DFT results

We ran DFT-PBEsol on wurtzite ZnO with 4.17% of the anions replaced by S (Zn<sub>48</sub>O<sub>46</sub>S<sub>2</sub> supercell, zero stress) (remark: not checked against measurements) and found that its static dielectric constant perpendicular to c at fixed strain is 10.09 and its static relative permittivity ε<sub>r</sub> along c at constant strain is 11.03.
When a surface O atom (bonded to H and Si, and to Al of the adsorbate; donating an H bond to O; 0.5 Å below the adsorbate-free surface's top heavy atom) beside the adsorbed product of the step O-H* + AlCl3 → O-AlCl2* + HCl on a-SiO<sub>2</sub> with OH coverage of 4.1 nm⁻² (surface coverage 0.69 nm⁻²) is calculated with PBEsol ΔSCF on r²SCAN+rVV10 geometries (remark: its lab check passed, but had no case like this; one small patch, and a learned potential made the glass; the surface is metastable, as it has a lower form; the product may have lower forms), the O 1s XPS peak position on a binding-energy scale zeroed at the adsorbate-free surface's vacuum level and calibrated with one measured line is 539.50 eV and the O 1s chemical shift referenced to the substrate's own O 1s line is 1.34 eV.
We ran ωB97M(2) with measured sublimation enthalpies and rev-vdW-DF2's formation energy of the solid on the reaction 5 Al(C2H5)3(g) + 2 Ni(CH2CHCH2)2(g) → Ni2Al3(s) + 2 Al(CH2CHCH2)(C2H5)2(g) + 11 C2H4(g) + 3 C2H2(g) + 15/2 H2(g) (remark: the same calculation in ωB97M-V missed its lab check) and found that its reaction enthalpy ΔH at T = 298 K is 12.85 eV.
We ran RPBE on a single Mo adatom on W(110) under 3% of biaxial tension (remark: the same calculation in r2SCAN+rVV10 missed its lab check on metal adatoms) and found that its adsorption energy relative to the free atom (negative = bound) is -5.263 eV.